HSE06 (relaxed in HSE06) + transition-state theory with r²SCAN prefactors gives V_O in a-InGaZnO4 (cooling rate 3 K/ps) (structure 6, 168 atoms per cell) (remark: a learned potential made the glass; not checked against measurements) a log10 of the defect's diffusivity in cm²/s (charge +2, at 100 °C) of -20.7, a log10 of the defect's diffusivity in cm²/s (charge +2, at 200 °C) of -16.6, a log10 of the defect's diffusivity in cm²/s (charge +2, at 300 °C) of -14.0 and a log10 of the defect's diffusivity in cm²/s (charge +2, at 400 °C) of -12.2.